scalar-relativistic MP2 predicts that an isolated neutral Ar–Sb atom pair (lowest electronic state found, spin-unrestricted) (remark: unlike r2SCAN's) has a net number of unpaired spins (2.4 Å apart) of 3.
rev-vdW-DF2//r2SCAN+rVV10 gives the reaction Si-H* + ZrCl4 → Si-ZrCl3* + HCl (ligand exchange on a hydrogen-ended surface) on Si(111) with a monolayer of hydrogen (one H bound to each top Si) (1.15 nm² cell) (remark: not checked against measurements) an activation barrier (from the adsorbed state) of 1.91 eV, a transition-state energy (relative to the separated reactants) of 1.51 eV, a reverse barrier (from the adsorbed products) of 0.32 eV and an overall barrier (largest rise from any state to a later one, desorption included) of 1.91 eV.
DFT (r2SCAN) predicts that a Zn atom (bonded to 4 O and 1 H; to 4 O without the defect; 1.93 Å from the defect) at interstitial H (charge -1; as H on metal; nearest metals In at 1.8 Å, Zn at 1.9 Å, In at 2.5 Å, In at 2.8 Å and Zn at 2.8 Å) in amorphous In-Zn oxide (In:Zn = 1:1) (remark: such values missed their lab check; a learned potential made the glass; usually not the lowest form at this charge) has a quadrupole coupling C_Q of ⁶⁷Zn of 15.1 MHz and a field-gradient asymmetry η of 0.59.
ωB97X-D3(BJ) gives the gas-phase abstraction Ru(CH2CHCHCH2)(PhEt) + H → Ru(cyclo[C(CHCH3)CHCHCHCHCH])(CH2CHCHCH2) + H2 (PhEt: ethylbenzene) an activation entropy at 298 K and 1 bar (from separated reactants, doublet path) of -96.0 J/(mol K) and a zero-point contribution to the activation enthalpy (from separated reactants, doublet path) of -7.2 kJ/mol.
RPBE predicts that a Si DB backed by three Si atoms near the Si(001)/SiO2 interface (0.7 Å into the Si from interface 2, total charge 0, reaction: Si-H → bare Si + H on a nearby anion) (remark: one path at one site in one model; the same calculation in HSE06 missed its lab check) has a forward barrier of 2.17 eV.
harmonic transition-state theory on rev-vdW-DF2 predicts that the reaction CO* → C* + O* on Al/Sc-terminated Al3Sc(111) (remark: this method missed its lab check on barriers; an adsorbed atom has sunk below the surface; no saddle, as the path falls straight to the products) has a log10 of the backward rate constant in s⁻¹ (300 °C, per site at unit coverages) of -12.2.
rev-vdW-DF2//r2SCAN+rVV10 gives the reaction OMe* → H2C=O* + H* (ligand's decomposition on a metal; following MeOH → OMe* + H) on Mo(110) surface, no adsorbates or surface termination groups (1.12 nm² cell) (remark: not checked against measurements) a reaction energy of 0.20 eV and a reaction energy (to the product, at the best site found) of -0.25 eV.
DFT (r2SCAN) predicts that an O atom (bonded to 1 In and 2 Zn; 3.70 Å from the defect) at an O vacancy (charge +2; the missing O was bonded to 1 Ga and 3 Zn; nearest metals Zn at 1.8 Å, Ga at 2.0 Å, Zn at 2.8 Å, Zn at 2.8 Å and In at 3.5 Å) in low-density a-InGaZnO4 model with ρ = 5.24 g·cm⁻³ (remark: such values missed their lab check; a learned potential made the glass; includes a lasting rearrangement of the glass) has a quadrupole coupling C_Q of ¹⁷O of 5.05 MHz and a field-gradient asymmetry η of 0.50.
hybrid DFT (HSE06) gives AuCu3-type Ga3Lu (r2SCAN structure) a mean Fermi velocity of 11.2 ×10⁵ m/s.
scalar-relativistic r2SCAN gives an isolated neutral Rh–W atom pair (lowest electronic state found, classical scattering by the repulsive part of the potential, by centre-of-mass energy) (remark: not checked against measurements) a momentum-transfer cross section (at 100 eV) of 4.75 Å², a momentum-transfer cross section (at 300 eV) of 3.25 Å², a momentum-transfer cross section (at 1000 eV) of 1.95 Å² and a momentum-transfer cross section (at 3000 eV) of 1.11 Å².
PBEsol ΔSCF on r2SCAN+rVV10 geometries predicts that a surface Ni atom (bonded to 4 Si, and to 2 C of the adsorbate; 0.2 Å above the adsorbate-free surface's top heavy atom) beside intact adsorbed MgCp2 on pristine (010) facet of Pnma NiSi (smallest lattice constant b) (coverage 0.89 per nm²) (remark: its lab check passed, but had no case like this; the thin slab distorts; the surface is metastable, as it has a lower form; partly dissociated, with a bond stretched by over 18%; its calibration, in a metal, may not carry over; at best metastable, as a reacted form is lower) has a core-level Ni 2p3/2 binding energy (from the Fermi level, calibrated to one measured line) of 853.01 eV.
ωB97X-D3(BJ) predicts that gaseous SeHPh (name: hydrido(phenyl)selenium) has a zero-point energy of 2.701 eV.
HISS + one-dimensional multiphonon theory with HSE06 coupling gives an oxygen divacancy (VO–VO) in β-gallium(III) oxide (on the O site with 3 Ga neighbours at a mean 1.91 Å and the O site with 4 Ga neighbours at a mean 2.01 Å, net spin 1 μB at charge +3 and 0 μB at charge +2, in a metastable form at charge +2) (remark: one charge is never the lowest (negative U); the pair isn't bound at some charges; other routes probably dominate; such values missed their lab check badly, and real capture can be far faster) a direct multiphonon capture cross-section at 300 K (electron capture at charge +3) of 4e-18 cm².
hybrid DFT (HSE06) predicts that an O vacancy close to the interface of polar 4H-SiC surfaces with nitrided SiO2 (0.4 Å into the amorphous SiO2 from interface 1, the Si face, (0001), of 4H-SiC against nitrided SiO2, total charge 0, reaction: Si-Si + H2 → Si-H + H-Si) (remark: one path at one site in one model; may include a change elsewhere in the stack; not checked against measurements) has a forward barrier of 1.90 eV, a reverse barrier of 2.19 eV and a reaction energy (final less initial state) of -0.29 eV.
optB88-vdW//r2SCAN+rVV10 gives the reaction N-H* + Hf(NMe2)4 → N-Hf(NMe2)3* + HNMe2 (Hf(NMe2)4 = tetrakis(dimethylamido)hafnium) at a full inhibitor layer of HCOOH (bound by HCOOH + NH2* → CHO2* + NH3; 4.3 per nm²) on amorphous Si3N4 film surface with NH2 and NH site densities of 4.3 and 4.3 nm⁻², respectively (1.16 nm² cell) (remark: not checked against measurements; an unconfirmed saddle; its edge-sharing tetrahedra may be unusually reactive; one patch of a glass that a learned potential made; the slab has a lower form) a transition-state energy (relative to the separated reactants) of -0.57 eV, an activation barrier (from the adsorbed state) of 0.66 eV and a shift of the transition-state energy by the inhibitor (inhibited less uninhibited surface, each at its best site) of 0.37 eV.
HSE06+D3(BJ)//r2SCAN+rVV10 gives a 6-atom Mo cluster on hydroxylated monoclinic HfO2(-111), with 2.3 terminal OH and 2.3 bridging OH per nm² (unreacted with the surface) (remark: the same calculation in r2SCAN+rVV10 missed its lab check; rests on an intact structure that is metastable against reacting with the surface; the program warned about an electronic state; the flat form isn't level) an energy of the heaped or upright form less the flat-lying form of -1.86 eV.